Calculated properties

YNbO4 (yttrium niobate) [I41/amd] / r²SCAN / density: 4.67 g/cm³ / cohesive energy: 6.99 eV/atom; vs experiment: YNbO4 (C2/c): density 5.52 g/cm³
FeAl7Mo8O24 (iron aluminum molybdenum oxide) [Pm] / r2SCAN+U / density: 4.81 g/cm³ / energy above competing phases: 91 meV/atom
Heusler Rh2MnAl / r²SCAN / density: 8.79 g/cm³ / energy above competing phases: -13 meV/atom / cohesive energy: 5.27 eV/atom / states at Fermi level: 0.47 per eV per atom
Mo2MnSi2 [P4/mbm] / r²SCAN / density: 7.17 g/cm³ / energy above competing phases: 30 meV/atom / cohesive energy: 5.14 eV/atom / states at Fermi level: 0.24 per eV per atom
BiBO3 [R-3c] / r²SCAN / density: 6.82 g/cm³ / energy above competing phases: 17 meV/atom / cohesive energy: 5.37 eV/atom
Cd2Zn2PSeSBr [Pc] / r²SCAN / density: 4.80 g/cm³ / energy above competing phases: 35 meV/atom / cohesive energy: 2.59 eV/atom
BaCd18Zn17Se36 (barium cadmium zinc selenide) [I-42m] / r2SCANh / density: 5.41 g/cm³ / energy above competing phases: 33 meV/atom
BaThS3 [Cmcm] / r²SCAN / density: 5.33 g/cm³ / energy above competing phases: 39 meV/atom / cohesive energy: 5.74 eV/atom